Simulation summary

| formula | symmetry | functional | E_g (r2SCAN, no SOC) [eV] | observed |
|---|---|---|---|---|
| La7CoCl12 | No. 148 | DFT-r2SCAN | 0.28 | - |
| AgSnAsS4 | No. 74 | DFT-r2SCAN | 0.58 | - |
| La3Re2O9 | No. 2 | DFT-r2SCAN | 0.42 | - |
| Li7SbO6 | R3 | DFT-r2SCAN | 4.57 | - |
| (NH4)2PtBr6 | Fm-3m | DFT-r2SCAN | 1.21 | - |
| CsK2TlBr4 | No. 10 | DFT-r2SCAN | 4.13 | - |
| Rb2Tl4O7 | No. 162 | DFT-r2SCAN | 0.41 | - |
| alpha-PbSnF4 | No. 129 | DFT-r2SCAN | 3.67 | PbSnF4 (fluorite, Fm-3m): band gap 3.5 eV (quenched to room temperature) |